Calculated properties

r2SCAN+rVV10 predicts that the reaction Si-CH3 + NH3 → Si-NH2 + CH4 of one molecule with one Si-CH3 bond in organosilicate glass (SiCOH) with one methyl group to each Si (modelled as Si22C22O33H66) (at one 1.85 Å bond picked as typical, with the attacked Si bonded to 3 O and 1 C, and the leaving C to 3 H and 1 Si at angles of 110°, 111° and 112° to the bond, with the molecule beside it, before it reacts) (remark: the glass is a bond-switching model) has a distance of the departing carbon atom from the attacked silicon atom of 1.87 Å, a separation between the Si under attack and the incoming molecule's N of 2.20 Å, a distance of the transferred hydrogen atom from the molecule's nitrogen atom of 1.02 Å and a d(C_leaving–H_transferred) of 2.77 Å.

r2SCAN+rVV10 predicts that the reaction Si-C + NH3 → Si-NH2 + H-C of one molecule with one Si-C bond in Si40O40N18C10H14 model of amorphous SiOCN with 11 at.% hydrogen (at one 1.88 Å bond picked as typical, with the attacked Si bonded to 2 O, 1 N and 1 C, and the leaving C to 2 H and 2 Si at angles of 106°, 106° and 129° to the bond, with the molecule beside it, before it reacts) (remark: the glass is a bond-switching model) has a distance of the departing carbon atom from the attacked silicon atom of 1.89 Å, a separation between the Si under attack and the incoming molecule's N of 3.54 Å, a distance of the transferred hydrogen atom from the molecule's nitrogen atom of 1.02 Å and a d(C_leaving–H_transferred) of 4.67 Å.

r2SCAN+rVV10 predicts that the reaction Si-C + HBr → Si-Br + H-C of one molecule with one Si-C bond in a-SiCN:H with 39 at.% H (modeled as Si36N22C28H54) (at one 1.92 Å bond picked for a low transition state, with the attacked Si bonded to 2 N and 2 C, and the leaving C to 1 H and 3 Si at angles of 93°, 102° and 146° to the bond, in the product) (remark: the glass is a bond-switching model) has a distance of the departing carbon atom from the attacked silicon atom of 3.12 Å, a separation between the Si under attack and the incoming molecule's Br of 2.29 Å, a distance of the transferred hydrogen atom from the molecule's bromine atom of 2.57 Å and a d(C_leaving–H_transferred) of 1.08 Å.

r2SCAN+rVV10 gives the reaction Si-C + H2 → Si-H + H-C of one molecule with one Si-C bond in Si28B24N54C8H10 model of amorphous SiBCN with 8 at.% hydrogen (at one 1.77 Å bond picked for a low transition state and for a low product, with the attacked Si bonded to 2 N and 1 C, and the leaving C to 1 B and 2 Si at angles of 110° and 117° to the bond, with the molecule beside it, before it reacts) (remark: the glass is a bond-switching model) a distance of the departing carbon atom from the attacked silicon atom of 1.77 Å, an internuclear distance r between the target silicon and the molecule's hydrogen atom that attacks it of 3.43 Å, a d(H_attacking–H_transferred) of 0.75 Å and a d(C_leaving–H_transferred) of 4.01 Å.

r2SCAN+rVV10 gives the reaction Si-CH3 + H2 → Si-H + CH4 of one molecule with one Si-CH3 bond in porous organosilicate glass (SiCOH) with two methyl groups to three Si (modelled as Si27C18O45H54) (at one 1.84 Å bond picked for a low transition state, with the attacked Si bonded to 3 O and 1 C, and the leaving C to 3 H and 1 Si at angles of 110°, 111° and 111° to the bond, with the molecule beside it, before it reacts) (remark: the glass is a bond-switching model) a distance of the departing carbon atom from the attacked silicon atom of 1.84 Å, an internuclear distance r between the target silicon and the molecule's hydrogen atom that attacks it of 5.91 Å, a d(H_attacking–H_transferred) of 0.74 Å and a d(C_leaving–H_transferred) of 5.22 Å.

r2SCAN+rVV10 gives the reaction Si-C + NH3 → Si-NH2 + H-C of one molecule with one Si-C bond in amorphous organosilica (SiCOH) with a quarter of its siloxane linkages replaced by Si-CH2-Si (represented by Si32C16O48H32) (at one 1.88 Å bond picked for a low transition state, with the attacked Si bonded to 1 O and 3 C, and the leaving C to 2 H and 2 Si at angles of 103°, 112° and 120° to the bond, in the product) (remark: the glass is a bond-switching model) a distance of the departing carbon atom from the attacked silicon atom of 3.37 Å, a separation between the Si under attack and the incoming molecule's N of 1.70 Å, a distance of the transferred hydrogen atom from the molecule's nitrogen atom of 2.57 Å and a d(C_leaving–H_transferred) of 1.09 Å.